First-principles data

Formula & System & Theory & Remark & Reaction energy of filling the O vacancy (negative if favourable) (from ½N2, charge 0 when empty and -1 when filled, Fermi level at the conduction band minimum) [eV] & Reaction energy of filling the O vacancy (negative if favourable) (from ½N2, charge +2 when empty and -1 when filled, Fermi level at the conduction band minimum) [eV] \\
\hline
N_O in a-InGaZnO4 & parent site O, CN = 3: Ga (1.83 Å), Zn (1.93 Å), Zn (1.96 Å) & HSE06 (relaxed in HSE06) & a learned potential made the glass; not checked against measurements, and a related check on crystals missed; one site in one model & 0.26 & 0.78 \\